First-principles data

Calculations on an O atom (bonded to 2 In and 2 Zn; 2.86 Å from the defect) at an O vacancy holding one H (charge -1; as H on metal; the missing O was bonded to 1 In, 1 Ga and 1 Zn; nearest metals In at 1.7 Å, In at 2.0 Å, In at 2.3 Å, Zn at 2.3 Å and Zn at 3.7 Å) in amorphous multicomponent oxide with In, Ga and Zn cations in a mole ratio of 5:1:6 with r2SCAN (remark: such values missed their lab check; a learned potential made the glass; the structure isn't a minimum in HSE06; metals trap two of the electrons, and in HSE06 such forms are almost never as stable as charge +1) yield a quadrupole coupling C_Q of ¹⁷O of 4.55 MHz and a field-gradient asymmetry η of 0.37. With r2SCAN, we obtain for wurtzite-type AlN with yttrium substituted on 8.33% of the cation sites (stress-free, one Al₄₄Y₄N₄₈ SQS, homogeneous ferroelectric reversal along the path through the layered-hexagonal nonpolar reference) (remark: not checked against measurements) a switching barrier of 226.4 meV per formula unit and an energy of the reversed state relative to the start, with the dopants left in place of 0.6 meV per formula unit. Calculations on HF₂⁻-mediated Si–O bond scission in aqueous Si(OH)₃-OTi(OH)₃ (a molecular model of titanium silicate) (microsolvated by 3 extra waters, 1 mol/L etchant, associative route, not the most favorable path found) with PBE0-D3(BJ)/SMD//B3LYP-D4 (remark: this method missed its lab check; the metal has fewer neighbors than in many solids, so may react far more easily than its film; the metal may hold too few waters; forms with a further bridge, which can be much lower, were left out) yield a Gibbs energy barrier at 25 °C (largest rise from the reactants or any minimum reached first) of 59.9 kJ/mol. Calculations on Si on Hf's site next to interstitial N in monoclinic HfO2 (space group P21/c) (charge +3, C1 symmetry, local vibrational mode: the highest of 4) with RPBE at r2SCAN's lattice (remark: its lab check passed, but had no case like this) yield a harmonic wavenumber of 1094 cm-1. Calculations on a Ga atom (bonded to 4 O; 3.93 Å from the defect) at interstitial H (charge +1; as a hydroxyl; nearest metals Ga at 2.3 Å, Zn at 2.6 Å, Zn at 2.9 Å, Zn at 3.6 Å and Zn at 3.6 Å) in low-density amorphous InGaZnO₄ (5.53 g/cm³) with r2SCAN (remark: such values missed their lab check; a learned potential made the glass; includes a lasting rearrangement of the glass) yield a quadrupole coupling C_Q of ⁷¹Ga of 17.0 MHz and a field-gradient asymmetry η of 0.70. Calculations on an O atom (bonded to 2 In and 1 Ga; 3.46 Å from the defect) at an O vacancy (charge 0; the missing O was bonded to 3 In; nearest metals In at 1.9 Å, In at 1.9 Å, In at 2.0 Å, Ga at 3.5 Å and In at 3.8 Å) in amorphous multicomponent oxide with In, Ga and Zn cations in a mole ratio of 3:1:1 with r2SCAN (remark: not checked against measurements; a learned potential made the glass; with the core hole its sign may differ) yield an initial-state O 1s binding-energy shift (relative to its element's mean in the defect-free film) of 0.10 eV and an initial-state O 1s binding-energy shift (relative to the same atom without the defect) of 0.03 eV. With spin-polarized r2SCAN+rVV10 on geometries relaxed without spin, we obtain for a polar tetragonal (P4mm) KNbO₃(001) slab between the (001) faces of two short-circuited palladium electrodes (abrupt interfaces, fcc Pd strained to match a single-domain film of 16 cation planes, NbO₂-terminated below and KO-terminated above, P_up state formed spontaneously from P_down) (remark: the same calculation in HSE06 missed its lab check; carriers spilled into the film in r2SCAN+rVV10, so barriers and fields reflect a pinned band edge, not the interface) an electron barrier (interface that the polarization points away from) of -0.05 eV, an electron barrier (interface that the polarization points toward) of 0.46 eV, a hole barrier (interface that the polarization points away from) of 2.04 eV and a hole barrier (interface that the polarization points toward) of 1.52 eV. Calculations on an O atom (bonded to 2 In, 1 Ga and 1 Zn; 3.88 Å from the defect) at interstitial H (charge +1; as a hydroxyl; nearest metals Ga at 2.3 Å, Ga at 2.5 Å, Ga at 2.6 Å, In at 2.7 Å and In at 3.5 Å) in amorphous multicomponent oxide with In, Ga and Zn cations in a mole ratio of 2:2:1 with LAK on r2SCAN geometries (remark: such values missed their lab check; a learned potential made the glass; includes a lasting rearrangement of the glass) yield a quadrupole coupling C_Q of ¹⁷O of -2.71 MHz. With r2SCAN+rVV10, we obtain for the etch step (*Si)2Si(OH)2 + HF(g) → (*Si)SiF(OH)2 + *SiH (HF breaking the Si-Si back bond; once the site has reacted with 1 H2O) on Si(111) terminated with one H per outermost Si atom (lateral cell area of 1.15 nm²) a Si-F distance at the transition state (a bond that the reaction forms) of 1.97 Å, a Si-H distance at the transition state (a bond that the reaction forms) of 1.83 Å, a F-H distance at the transition state (a bond that the reaction breaks) of 1.12 Å, a Si-Si distance at the transition state (a bond that the reaction breaks) of 2.79 Å and a lower bound on the transition state's imaginary frequency of 696 cm-1. Calculations on the gas-phase dissociative ionization e⁻ + BFBr → BF + Br⁺ + 2 e⁻ with CCSD(T)//ωB97X-D3(BJ) (remark: not checked against measurements) yield a thermochemical threshold energy at 0 K of 13.59 eV. Calculations on the etch step SF4(g) → F (on 1 Ga) + SF3 (on 1 Ga and 1 N) (SF4 breaking its S-F bond) on (10-10) face of GaN with no preadsorbed species (periodic slab with a lateral area of 0.99 nm²) with r2SCAN+rVV10 (remark: not checked against measurements; no saddle was found) yield an activation barrier (from the start of the path) of 0.00 eV. With r2SCAN+rVV10, we obtain for a C atom (in a molecule with no bond to the surface; bonded to 3 H and C; one of 2 alike) of intact adsorbed Hf(MeCp)2Me(OMe) on hydroxylated α-cristobalite SiO₂(101) (single silanols, 4.9 OH/nm²) (adsorption density 0.61 nm⁻²) a bond length C-H of 1.09 Å, a bond length C-C of 1.49 Å and a height above the adsorbate-free surface's top heavy atom of 1.5 Å. Calculations on the gas-phase ion-pair formation e⁻ + Hf(iPr)(OMe)3 → Hf(iPr)(OMe)2⁺ (rearranged) + OCH3⁻ + e⁻ with B2GP-PLYP-D3(BJ)//ωB97X-D3(BJ) (remark: not checked against measurements) yield a thermochemical threshold energy at 0 K of 9.41 eV. With DD-RSH-CAM, we obtain for interstitial P in GeAsSe (space group Pnna) (remark: a lower state may be missing; the guest may have taken a host atom's site; a further charge may be stable; this method missed its lab check) a highest stable charge of 3 e. Calculations on Ca₄Ni₄Ge₃ (space group Cmcm, No. 63) (r2SCAN-relaxed structure, a < b < c) with LAK yield a ballistic conductance per area (across the (111) plane) of 0.481 ×10¹⁵ S/m². With r2SCAN on HSE06 geometries, we obtain for the C_Si–V_Si complex in zincblende SiGe (space group F-43m, No. 216) (an ordered alloy, charge +1, spin 1/2, about Cs symmetry, nucleus: Si with 4 Ge at 2.40 to 2.41 Å, 6.12 Å from the atom with the most spin, mean of 2 alike) (remark: sensitive to the k-mesh) a net spin on the atom (in its Voronoi cell) of 0.014 electrons. Calculations on wurtzite GaN with Ca on 4.17% of the cation sites and Hf on 4.17% of the cation sites (stress-free, one quasi-random Ga44Ca2Hf2N48 cell, single domain) with PBEsol (remark: not checked against measurements) yield a piezoelectric constant e33 of 0.95 C/m², a piezoelectric constant e31 of -0.45 C/m², a piezoelectric constant e15 of -0.29 C/m² and a piezoelectric constant e31,f of a clamped film of -0.75 C/m². Calculations on F in an interstitial site of the (112) symmetric tilt grain boundary about [1-10] in C11b MoSi₂ (areal solute density 1/0.82 nm⁻²) with PBEsol (remark: not checked against measurements) yield a segregation energy from an interstitial site in bulk MoSi2 (negative if bound) (most stable site) of -3.38 eV. Calculations on an O atom (bonded to 1 In, 1 Ga and 2 Zn; 3.76 Å from the defect) at an O vacancy (charge +2; the missing O was bonded to 1 In and 2 Ga; nearest metals In at 1.8 Å, Ga at 2.1 Å, Ga at 2.9 Å, Zn at 3.2 Å and Ga at 3.3 Å) in amorphous multicomponent oxide with In, Ga and Zn cations in a mole ratio of 1:2:1 with HSE06 on r2SCAN geometries (remark: such values missed their lab check; a learned potential made the glass) yield a quadrupole coupling C_Q of ¹⁷O of -3.47 MHz. Calculations on the splitting of an adsorbed H₂ molecule into 2 H adatoms on H-precovered Rh(111), initial H coverage 13.9 nm⁻² (simulation cell of 1.01 nm² in the surface plane) with r2SCAN+rVV10//rev-vdW-DF2 (remark: the same calculation in rev-vdW-DF2 missed its lab check on clean surfaces' barriers; the saddle is mainly another motion than the bond's breaking; the slab's lower magnetic state isn't used) yield an activation barrier from the adsorbed reactant of 0.00 eV, a reverse activation barrier from the separately adsorbed products of 0.81 eV, an energy of the transition state relative to the gas-phase reactant of -0.38 eV and an energy of the transition state less that on the clean surface, both relative to the gas of 0.26 eV. Calculations on interstitial molecular O₂ in amorphous indium zinc oxide (In:Zn = 2:1) (at a site beside a void where it rests at charge 0 as a triplet O2 molecule, with O bonded to Zn at 2.18 Å, In at 2.62 Å, and O bonded to In at 2.59 Å, Fermi level at the conduction band minimum, against O2 gas) with r2SCAN (remark: a learned potential made the glass; not checked against measurements, and a related check on crystals missed; without dispersion; one site in one model; in a larger cell the conduction band may take its electrons) yield a formation energy (charge -2) of 1.15 eV. Calculations on the etch step HBr(g) → Br (on 1 Sn) + H (on 1 O) (HBr splitting its H-Br bond, starting over Sn and O) on clean rutile-type SnO₂(110) (periodic slab with a lateral area of 1.29 nm²) with HSE06-D3(BJ)//r2SCAN+rVV10 (remark: sensitive to the slab's thickness) yield a calculated gap of the thin slab with its surface states (before the step) of 2.39 eV, a highest occupied level of the slab (before the step, relative to vacuum) of -8.66 eV, a lowest unoccupied level of the slab (before the step, relative to vacuum) of -6.28 eV and a calculated gap of the thin slab with its surface states (with the products adsorbed) of 2.25 eV. Calculations on the recoil ejection of Al from the surface of bare α-Al2O3(0001) (kick 25° from the outward normal at a random open azimuth to the Al atom, which has 3 Al-O bonds to the surface and is outermost, 1.37 nm² cell at 0 K) with r2SCAN (remark: not checked against measurements) yield a frozen-atom removal energy (to take neutral Al far away with every atom frozen) of 14.37 eV. With r2SCAN, we obtain for wurtzite Al0.75Sc0.25N with La on 12.5% of the cation sites (stress-free, one quasi-random Al30Sc12La6N48 cell, single domain) (remark: not checked against measurements) a piezoelectric constant e33 of 2.14 C/m², a piezoelectric constant e31 of -0.69 C/m², a piezoelectric constant e15 of -0.43 C/m² and a piezoelectric constant e31,f of a clamped film of -1.80 C/m².